{"compound": "a free-standing (100) film of 6 cation layers cut from polar orthorhombic (Pca21) HfO2", "system": "polar axis c, 1×2 cell, bare, doped with 1 Mg for Hf and 1 O vacancy per 51 Å² cell, dopants in the outermost cation layer", "method": "LDA on r²SCAN+rVV10 geometries", "remark": "not checked against measurements; the doped film is only metastable", "Mg dopant solution energy vs. rock-salt MgO taken in and monoclinic HfO₂ expelled [eV per Mg]": 0.040, "change in vacuum-level discontinuity on dopant incorporation (surface near the dopants minus remote surface) [eV]": -0.03}